Calculated properties

formula & space group & case & functional & share of the mode's kinetic energy (on the defect's Si) & share of the mode's kinetic energy (on a Si 2.15 Å from the defect's Si, the higher in share of 2 such) & share of the mode's kinetic energy (on a Si 2.13 Å from the defect's Si) & share of the mode's kinetic energy (on a Si 2.15 Å from the defect's Si, the lower in share of 2 such) & angle of the motion from the c axis (for the defect's Si) [degrees] \\
\hline
4H-SiC & P6_3mc & pair made of a S dopant on a C site and a Si-on-C antisite, 4H polytype, charge +2, C1 symmetry, local vibrational mode: the highest of 3, in a phonon gap & r²SCAN & 0.47 & 0.15 & 0.14 & 0.06 & 37 \\